DFT results

Crystal; Space group; Functional; Result
Sr4Cu3Zn; R3m; r2SCAN; volume per atom 32.0 Å^3/atom
cubic Cs2LiInCl6; No. 225; the Bethe-Salpeter equation (on r2SCAN's bands); "BSE-calculated electron–hole binding energy of the lowest-lying spin-singlet exciton 0.939 eV; E(first bright exciton) − E(S_1) 337 meV; total oscillator strength density of the lowest-lying bright exciton 1.67 per nm³; ΔE_ST 179.7 meV"
rhombohedral NaBiPo2; No. 166; r2SCAN; net spin moment 0.00 μ_B/atom
C14 Laves phase ScTc2; P63/mmc; PBEsol; 300 K nanowire resistivity for a square cross section 8 nm on a side 74.7 uOhm cm